crystal & system & functional & remark & result \\
\hline
the aqueous oxidation of the Si-Si bond of SiF3-SiH2F (a cluster model of silicon) by H2O2 & 3 further explicit waters, etchant at 1 mol/L, multistep oxidation & ωB97M-V/SMD//B3LYP-D4 & this method missed its lab check & Gibbs free energy of the reactant complex relative to the separated reactants at 25 °C 12.0 kJ mol⁻¹; relative Gibbs energy of TS1 (Si-O formation, 25 °C, separated reactants taken as zero) 19.8 kJ mol⁻¹; Gibbs free energy of the first intermediate (bond intact) relative to the separated reactants at 25 °C 8.6 kJ mol⁻¹; free energy of the hydrogen-transfer transition state TS2 with respect to the isolated reactants at 25 °C 14.2 kJ mol⁻¹; Gibbs energy of the second intermediate relative to the separated reactants, with the bond intact, 25 °C 13.4 kJ mol⁻¹; Gibbs energy of the third transition state relative to the separated reactants (2 Si-O bonds form, Si-Si breaks, O-O breaks and H transfer, 25 °C) 39.2 kJ/mol \\
V_Si defect in the near-interface region of SiO$_{2}$-on-Si$_{0.5}$Ge$_{0.5}$(001) with Si$_{0.5}$Ge$_{0.5}$ pseudomorphically strained to Si & a-SiO$_{2}$ side, 0.6 Å from interface 1, local coordination 1 Ge + 2 O + 1 Si & HISS & one site in one model; its rebonding leaves an atom further out short of a bond; not converged with the cell's size; the same calculation in HSE06 missed its lab check & effective correlation energy U_eff at charge state -1 0.74 eV \\
unmodified ruthenium (0001) & ordered monolayer of the phosphonic acid C6H2F5O3P (R-PO(OH)2 → RPO3H* + ½ H2, R = pentafluorophenyl), grafting density 3.17 molecules/nm², 2 per simulation cell & optB88-vdW on rev-vdW-DF2 geometries & not checked against measurements; noisy by about 0.05 eV & WF of the uncoated surface 5.32 eV \\
amorphous InZnO_x (In/Zn = 1/3) & O atom (bonded to 1 In and 3 Zn; 2.76 Å from the defect) at interstitial H (charge -1; as H on metal; nearest metals In at 1.8 Å, Zn at 2.5 Å, Zn at 2.6 Å, Zn at 2.7 Å and Zn at 3.2 Å) & LAK on r²SCAN geometries & such values missed their lab check; a learned potential made the glass; usually not the lowest form at this charge & ¹⁷O quadrupolar coupling constant C_Q 1.52 MHz \\
exit-channel complex of the protolysis Nb(CH$_{3}$O)$_{5}$(g) + HCOOH(g) → Nb(CH$_{3}$O)$_{4}$(HCOO)(g) + CH$_{3}$OH(g) & spin-zero state & ωB97X-D3(BJ) & - & Nb-O internuclear distance for the bond broken in going from reactants to products 2.28 angstrom; Mayer bond order of the Nb–O bond broken in the reaction 0.36; H-O internuclear distance for the bond broken in going from reactants to products 1.56 angstrom; Mayer bond order of the H–O bond broken in the reaction 0.21; Nb-O internuclear distance for the bond formed in going from reactants to products 2.15 angstrom; Mayer bond index of the Nb-O bond that the reaction creates 0.47 \\
Sc substituting for one Rh atom 0.7 Å beneath the stepped Rh(211) surface & - & RPBE on rescaled rev-vdW-DF2 geometries & the same calculation in rev-vdW-DF2 missed its lab check on pure metals & substitution energy E$_{sub}$ (Sc on the Rh site, elemental solid reference states) -2.58 eV; segregation energy E$_{seg}$ with respect to the same type of site at a depth of 4.5 Å (negative if this site is favoured) -0.80 eV \\
normal Si–N bond close to the interface of nitrided SiO$_{2}$ on Si(110) & 0.2 Å into the amorphous SiO2 from interface 1, total charge 0, reaction: Si-N + H2 → Si-H + H-N & r²SCAN & one path at one site in one model; may include a change elsewhere in the stack; not checked against measurements & forward reaction barrier 1.03 eV; reverse reaction barrier 1.82 eV; energy difference between final and initial states, E$_{f}$ − E$_{i}$ -0.80 eV \\
aqueous-phase hydrolysis of the Si-Ge linkage by water in the SiH$_{2}$(GeH$_{3}$)-GeH$_{3}$ cluster representing SiGe & microsolvated by 2 additional waters, in pure water, direct adduct-free channel & ωB97M-V/C-PCM//B3LYP-D4 & this method missed its lab check; rough, as its top isn't a saddle; ωB97M-V's barriers for Ge and SiGe are far above those from measured etch rates & Gibbs free energy of activation ΔG‡ at 25 °C for the greatest climb from the reactants or any previously reached minimum 146.1 kJ mol⁻¹; base-10 logarithm of the per-bond Eyring rate (s⁻¹) in neat water at 25 °C -12.8 \\
a shorted capacitor of polar (Pca21) Hf0.5Zr0.5O2 (001) between W(110) electrodes & 8 cation planes thick, ordered alloy, bcc W strained to fit the film, abrupt single-domain model, polarization counted from cubic fluorite, with Mo in place of all the outermost cations and 1 O added for each outermost cation at its top interface, polarized toward the top interface & RPBE on r²SCAN+rVV10 geometries & the same calculation in HSE06 missed its lab check & electron SBH at the interface on the tail side of the polarization vector 1.39 eV; φ$_{Bn}$ at the interface where P points from the film into the electrode 1.99 eV; hole barrier height for polarization directed away from the interface 2.79 eV; hole barrier Φ$_{h}$ at the interface with positive bound polarization charge 2.18 eV \\
near-surface outward diffusion of atomic F in the Si-terminated PtSi(011) slab & with b < a < c, the weakest-bound member of an adsorbed layer of F at 5.1 atoms/nm² (4 per cell), the others staying on the surface, from the most stable site 2.37–4.73 Å beneath the surface to the most stable site in the first 2.37 Å beneath it & RPBE + harmonic transition-state theory on rescaled rev-vdW-DF2 geometries and vibrations & not checked against measurements & log₁₀(k/s⁻¹) at 200 °C -1.3; log₁₀(k/s⁻¹) at 300 °C 1.1; log₁₀(k/s⁻¹) at 400 °C 2.9 \\
Hf$_{0.25}$Zr$_{0.75}$O$_{2}$ in the tetragonal P42/nmc phase with 3.12% titanium substitution on the cation sublattice & unstressed, disorder represented by a single Zr$_{24}$Hf$_{7}$TiO$_{64}$ quasirandom cell & r²SCAN & not checked against measurements & shortest edge length of the pseudo-cubic unit cell 5.079 angstrom; intermediate pseudocubic lattice constant 5.079 angstrom; max(a$_{pc}$, b$_{pc}$, c$_{pc}$) 5.221 angstrom \\
a shorted capacitor of monoclinic (P21/c) Hf0.5Zr0.5O2 (001) between O-ended RuO2(100) electrodes & 8 cation planes thick, ordered alloy, clamped to the polar phase's lattice, twofold axis a along the polar phase's long axis, rutile RuO2 strained to fit the film, abrupt single-domain model, at the narrower of its two interfaces & r²SCAN+rVV10 & not checked against measurements; the film reconstructed here & d(outermost film cations–first electrode plane) 1.82 angstrom; intralayer buckling of the electrode's 1st layer 0.62 angstrom; Bader charge summed over the near half of the electrode, per interface area -1.30 e/nm²; mean QTAIM charge of the outermost O atoms in the film -1.15 e; maximum protrusion of film oxygen beyond the film's outermost cations 1.25 angstrom \\